{"formula": "NH2NH* dissociation into NH2* and NH* on Mo(110)", "xc": "harmonic transition-state theory on RPBE//rev-vdW-DF2", "log10 of the forward rate constant in s⁻¹ (200 °C)": 9.8, "log10 of the forward rate constant in s⁻¹ (300 °C)": 10.5, "log10 of the forward rate constant in s⁻¹ (400 °C)": 11.0, "log10 of the backward rate constant in s⁻¹ (300 °C, per site at unit coverages)": -10.6}
{"formula": "V_O + NH complex near the a-SiO2/a-InGaZnO4 interface", "case": "3.3 Å from interface 1 on the amorphous InGaZnO4 side", "xc": "r²SCAN", "remark": "one site in one model; the passivant doesn't stay bonded at the defect; this method missed its lab check", "O-H bond length (charge state +4) [Å]": 0.968, "harmonic O-H stretch wavenumber (charge state +4) [cm-1]": 3737, "anharmonic O-H stretch wavenumber (charge state +4) [cm-1]": 3569, "harmonic O-D stretch wavenumber (charge state +4) [cm-1]": 2721, "anharmonic O-D stretch wavenumber (charge state +4) [cm-1]": 2631}
{"formula": "bare (0001) face of beta-Si3N4", "case": "surface Si atom (bonded to 3 N, and to C of the adsorbate; 0.3 Å below the adsorbate-free surface's top heavy atom) beside the adsorbed product of the step SiMe3(NMe2) → SiMe3* + NMe2*, areal coverage of 0.67 per square nanometer", "xc": "r²SCAN ΔSCF on r²SCAN+rVV10 geometries", "remark": "its lab check passed, but had no case like this; the surface is metastable, as it has a lower form; the product may have lower forms", "core-level Si 2p3/2 binding energy (from the vacuum level of the adsorbate-free surface, calibrated to one measured line) [eV]": 107.27, "core-level Si 2p3/2 binding-energy shift (relative to the substrate's own line) [eV]": 0.46, "initial-state part of the Si 2p3/2 shift (relative to the substrate's own line) [eV]": 0.58, "final-state (screening) part of the Si 2p3/2 shift (relative to the substrate's own line) [eV]": -0.12}
{"formula": "a-InGaZnO (In:Ga:Zn = 1:1:4)", "case": "Zn atom (bonded to 4 O; 2.66 Å from the defect) at interstitial H (charge -1; as a hydroxyl; nearest metals In at 2.5 Å, Zn at 2.7 Å, Zn at 2.7 Å, Zn at 2.7 Å and Zn at 2.7 Å)", "xc": "r²SCAN", "remark": "such values missed their lab check; a learned potential made the glass; metals trap two of the electrons, and in HSE06 such forms are almost never as stable as charge +1; includes a lasting rearrangement of the glass; the sign means little, as η is near 1", "quadrupole coupling C_Q of ⁶⁷Zn [MHz]": -22.4, "field-gradient asymmetry η": 0.96}
{"formula": "In-Ga-O in the amorphous phase (In:Ga at. ratio 1:1)", "case": "O atom (bonded to 1 In and 2 Ga; to 2 In and 1 Ga without the defect; 3.49 Å from the defect) at interstitial H (charge -1; as H on metal; nearest metals Ga at 1.5 Å, In at 1.9 Å, In at 3.1 Å, Ga at 3.2 Å and Ga at 3.2 Å)", "xc": "r²SCAN", "remark": "not checked against measurements; a learned potential made the glass; usually not the lowest form at this charge; without the cell's charged background, about 0.2 eV higher per unit of positive charge; with the core hole its sign may differ", "initial-state O 1s binding-energy shift (relative to its element's mean in the defect-free film) [eV]": -0.65, "initial-state O 1s binding-energy shift (relative to the same atom without the defect) [eV]": -0.09}
{"formula": "gas-phase dissociation Te(SiMe3)2⁺ → Te(SiMe3) + SiMe3⁺", "xc": "ωB97M-V//ωB97X-D3(BJ)", "remark": "not checked against measurements", "dissociation energy at 0 K [eV]": 1.73}
{"formula": "first intermediate in the aqueous cleavage of the Si-O bond of Si(OH)3-OSi(OH)F2 (a cluster model of SiO2) by water (helped by H3PO4)", "case": "3 further explicit waters, etchant at 1 mol/L, associative path; at this point: adduct", "xc": "ωB97M-V/SMD//B3LYP-D4", "Si-O Wiberg bond order (bond to the leaving group)": 0.58, "intrinsic atomic orbital charge on the central Si [e]": 1.90, "intrinsic atomic orbital charge on the leaving O [e]": -1.03}
{"formula": "gaseous BCl2⁻", "case": "singlet, anion of: boron dichloride", "xc": "ωB97X-D3(BJ)", "zero-point energy [eV]": 0.082}